DFT results

r²SCAN+SOC predicts that Cd substituting for In in InPt₇ (#225) (on 1 of 8 sublattice sites) (remark: doubtful: it includes the strain energy of another functional's geometry) has a substitution energy of 0.49 eV.
r²SCAN+D3(BJ) predicts that a neutral Pd vacancy (site 1 of 5) in Pd₁₂VY₃ (#123) (simulation box of 32 atoms) has a near-Fermi-level density of states (DOS, window half-width ≈ 0.4 eV) of 0.463 states/eV per atom.